LaFI2 in P63/mmc, no. 194 by rev-vdW-DF2 => computed smallest direct gap 2.513 eV
Sr2Ag2MnO2Se2 in I4/mmm, no. 139 by PBEsol+DMFT => largest lasting moment of a d shell in the paramagnet 4.679 μB, largest instantaneous moment of a d shell 4.710 μB